Calculated properties

CuAsTe (C2/m) by r²SCAN+rVV10 → magnetization M 0.00 μB/atom
NaBeSb (P63/mmc), (0001) surface by r2SCAN meta-GGA (remark: may be polar) → specific surface energy 0.83 J/m²
SnIn2O5 (Pnnm) by r2SCAN meta-GGA → magnetization M 0.00 μB/atom
ordered Mg0.25Hg0.25Zn0.5Se (I-42m) by r²SCAN+rVV10 → bulk modulus B 59 GPa
ordered Ta0.375Nb0.625 (P4/mmm) by GGA-PBEsol → bulk modulus B 192 GPa
Li3Nd3W2O12 (Ia-3d) by r2SCAN meta-GGA → bulk modulus B 135 GPa
W4Nb4Ta (I4/mmm) by r2SCAN meta-GGA → mean atomic volume 16.9 A^3/atom
PtBa12Na15As16 (Cm) by r²SCAN+rVV10 → magnetization M 0.00 μB/atom
Zn4CdMg7O12 (P3m1) by r²SCANh → theoretical energy gap 3.83 eV
Ti2ZrGe (P42/n), (100) facet by r²SCAN+rVV10 → specific surface energy 2.04 J/m²
Ba2ZnF6 (I4/mmm) by HSE06 hybrid DFT → theoretical minimum direct band gap 8.16 eV, theoretical fundamental gap including spin–orbit effects 7.28 eV, density 5.44 g/cm^3, decomposition energy (negative if stable) 27 meV atom⁻¹
La2Sr2O5 (C2/c) by HSE06 hybrid DFT → theoretical minimum direct band gap 4.61 eV